DFT results

interstitial H near the pseudomorphic Al$_{0.25}$Ga$_{0.75}$N/GaN(0001) interface, 5.2 Å into the Al0.25Ga0.75N from interface 2, the N face, (000-1), of GaN against Al0.25Ga0.75N, bonded to 1 Ga + 1 N at charge +1, bonded to 3 Ga at charge -1 | DFT (r2SCAN) (remark: one site in one model; one charge is only metastable; the same calculation in HSE06 missed its lab check) | energy of the +1/0 transition level relative to the valence-band edge of GaN 2.93 eV